Simulation summary

With r2SCAN, we obtain for PdSeO₄ (0 2 1) (C2/c, monoclinic) (top layer O, then a half layer of Pd and Se) an electron work function of 7.3 eV.

Calculations on AgHfF₅ (0 0 1) (Immm, orthorhombic) (top layer F, then AgHfF₃) with r2SCAN yield a lowest empty surface level below the bottom of the conduction band of 0.42 eV and an average surface stress (fxx + fyy)/2 (positive in tension) of 0.6 N/m.

With r2SCAN, we obtain for B on Ga's site next to Ge on Ga's site in wurtzite GaN (P63mc) a relative energy of the most stable configuration found at 4.5 Å separation (q = +1, closest pair set to zero) of -0.06 eV.

Calculations on Er₅Mg₂₄ (1 1 0) (I4̄3m, cubic) (top layer 2 Mg, then ErMg₂) with r2SCAN yield a Δz of surface Mg (positive away from the slab center) of -0.20 angstrom.

With r2SCAN, we obtain for LiB₁₃C₂ (1 1 0) (Imma, orthorhombic) (top layer B, then B, from the bulk band edges) an IP of 5.8 eV.

With r2SCAN+rVV10 with HSE06 band edges, we obtain for a cesium-site vacancy (V_Cs) in CsLiHgTe₂ (I4̄m2, tetragonal) (in the growth that favours it most) a formation energy with the Fermi level at midgap of 0.51 eV.

Calculations on GeSi₃ (1 0 0) (P4̄m2, tetragonal) (top layer 2 Si, then GeSi, from the bulk band edges) with r2SCAN yield an IP of 5.2 eV.

With r2SCAN, we obtain for KScO₂ (101̄1) (R3̄m, rhombohedral) (top layer a half layer of K, then O, from the bulk band edges) an IP of 3.2 eV.

Calculations on C on As's site next to a vacancy of As in zinc-blende AlAs (F-43m) with HSE06 (remark: shallow levels aren't counted) yield a highest stable charge state q_max of 2 e and a q_min (most negative stable charge) of -2 e.

With HSE06, we obtain for RbBa₄Sb₃O (1 0 0) (I4/mcm, tetragonal) (top layer 2 Ba, then Sb, from the bulk band edges) a conduction band minimum below the vacuum level of 1.0 eV.

With r2SCAN, we obtain for Mg on Hf's site next to Sc on Hf's site in monoclinic HfO2 (P21/c) a relative energy of the most stable configuration found at 4.54 Å separation (q = -3, closest pair set to zero) of -0.10 eV.

With r2SCAN+rVV10 with HSE06 band edges, we obtain for Cl vacancy in Cs2GeCl6 (Fm-3m) a (+/0) charge transition level above the VBM of 2.53 eV, a (+/0) charge transition level below the CBM of 0.94 eV, a (0/−) charge transition level above the VBM of 3.08 eV and a (0/−) charge transition level below the CBM of 0.38 eV.

Calculations on In3VO6 (R-3) with r2SCAN yield a nearest-neighbour bond length d(V–O) of 2.01 angstrom and a nearest-neighbour bond length d(In–O) of 2.13 angstrom.

Calculations on the complex formed by a nitrogen substitutional on oxygen and a gallium substitutional on aluminum (N_O–Ga_Al) in corundum (Al₂O₃) with HSE06 yield a (0/−) charge transition level above the VBM of 2.71 eV and a (0/−) charge transition level below the CBM of 5.39 eV.

With r2SCAN, we obtain for diamond-cubic Ge (1 1 0) (Fd3̄m, cubic) (top layer a half layer of Ge, then Ge) an electron work function of 5.0 eV. In the lab, Ge (Fd-3m) shows a work function of 4.6 eV (photoelectric).

With r2SCAN+rVV10 with HSE06 band edges, we obtain for Y vacancy in YBiSe3 (P21/m) (in the growth that favours it most) (remark: further charges may be stable) a defect formation energy ΔHD,q (q = +1, EF = EV) of 1.91 eV, a defect formation energy ΔHD,q (q = 0, EF = EV) of 2.83 eV, a defect formation energy ΔHD,q (q = -1, EF = EV) of 2.95 eV and a defect formation energy ΔHD,q (q = -3, EF = EV) of 4.02 eV.